Computed values

PBEsol predicts that the neutral Se vacancy (site 2 of 2) in silver nickel chromium selenide Ag2NiCr2Se6 [#12] (33-atom cell, from the pure elements) has an energy of formation of 1.41 eV. TM gives a neutral N interstitial in calcium lanthanum nitride CaLaN4 [#5] (24-atom cell, from the pure elements) (remark: doubtful: it includes the strain energy of another functional's geometry) an energy of formation of 1.60 eV. r2SCAN+D3(BJ)-ATM gives the neutral B vacancy (site 2 of 3) in ScAl2B3N6 [#8] (36-atom cell, from the pure elements) an energy of formation of 4.28 eV. PET-OMat-S (machine-learned potential) gives a neutral Pb vacancy (site 6 of 7) in Pb7SnSe3Te5 [P1] (32-atom cell, from the pure elements) an energy of formation of 1.28 eV. r2SCAN predicts that a neutral Se-on-S antisite (site 1 of 2) in ordered CdS0.375Se0.375Te0.25 [#6] (32-atom cell, from the pure elements) has an energy of formation of 0.11 eV. r2SCAN-L predicts that a neutral Mg-on-Ru antisite in magnesium ruthenium arsenide MgRuAs [#62] (24-atom cell, from the pure elements) (remark: doubtful: it includes the strain energy of another functional's geometry) has an energy of formation of 0.72 eV. r2SCAN predicts that a neutral Sn-on-Te antisite in SrSnSeTe [#25] (32-atom cell, from the pure elements) (remark: doubtful) has an energy of formation of 2.84 eV. rev-vdW-DF2 gives the neutral Se vacancy (site 3 of 3) in ordered W0.25Mo0.75Se1.5Te0.5 [#187] (36-atom cell, from the pure elements) (remark: doubtful: it includes the strain energy of another functional's geometry) an energy of formation of 3.18 eV.